Calculated properties

## Ga3Al3PAs5 in P1, neutral Al self-interstitial, 24-atom cell, from the pure elements
r²SCAN results
remark: doubtful
formation enthalpy: 3.0 eV

## MoFe4Pt in F-43m, neutral Mo vacancy, 24-atom cell, from the pure elements
PBEsol results
remark: doubtful
formation enthalpy: 3.8 eV

## Y6Te3Se2 in C2/m, neutral Se vacancy, 33-atom cell, from the pure elements
PBEsol results
formation enthalpy: 4.3 eV

## Ba5Al5P in P-6m2, neutral Ba vacancy (9-fold site), 44-atom cell, from the pure elements
r²SCAN+SOC results
formation enthalpy: 0.6 eV

## Hf2WTiC4 in R3m, neutral C vacancy (next to 3 Hf and 3 Ti), 32-atom cell, from the pure elements
r²SCAN results
formation enthalpy: 1.4 eV

## BaSbAs2 in C2/m, neutral H in an interstitial position, 32-atom cell, from the pure elements
r²SCAN results
formation enthalpy: 1.0 eV

## Ga5AlAs3Sb3 in Pm, neutral Al-on-As antisite (site 2 of 3), 24-atom cell, from the pure elements
MACE-MPA-0 (machine-learned potential) results
formation enthalpy: 1.4 eV

## Rh3Cu5 in R-3m, neutral N in an interstitial position, 32-atom cell, Rh-rich
HSE06 results
remark: doubtful: it includes the strain energy of another functional's geometry
formation enthalpy: 0.6 eV

## CaMgNiGe2 in I-4m2, neutral Mg-on-Ni antisite, 25-atom cell, from the pure elements
r²SCAN results
formation enthalpy: -0.1 eV

## Mo3VS4Te4 in Imm2, neutral antisite Te on the Mo sublattice (3-fold site), 24-atom cell, from the pure elements
r²SCAN+rVV10 results
remark: doubtful: it includes the strain energy of another functional's geometry
formation enthalpy: 4.7 eV

## Ti3Cu2O in P4_132, neutral Cu vacancy, 24-atom cell, from the pure elements
HSE06 results
remark: doubtful: it includes the strain energy of another functional's geometry
formation enthalpy: 1.9 eV

## YRuRh2C in P4/mmm, neutral antisite Ru on the Rh sublattice, 30-atom cell, from the pure elements
r²SCAN results
formation enthalpy: 0.4 eV